Computed values

At the HSE06@PBE level, the (001) surface of Ge2Si3 in C2/m (10.6 Å film, hydrogen-capped) shows a CBM depth below vacuum of 3.34 eV.

According to PBE+D3(BJ), the rhombohedral S1 Se1 Zn2(11-20) surface in R3m, #160 (7.8 Å thick film) has a CBM depth below vacuum of 3.59 eV.

According to revPBE, the (010) surface of GaAl2Bi3 in Imm2 (20.2 Å film) has a CBM depth below vacuum of 3.80 eV.

At the PBE0@PBE level, the orthorhombic Al2 Ga1 N1 P2(100) surface in Imm2, #44 (3.6 Å thick film) shows a CBM depth below vacuum of 3.43 eV.